Simulation summary

Formula; Symmetry; System; Functional; Result
Mg6SiSn2; Immm, no. 71; (001) face, film thickness 7.0 Å; PET-MAD-S 1.6 (machine-learned potential); surface energy σ 0.8 J/m^2
LiOs2AgO6; R32; C substituting for O (next to 1 Li and 2 Os), 1 in 24; MACE-MPA-0 (machine-learned potential); ΔE_sub 2.7 eV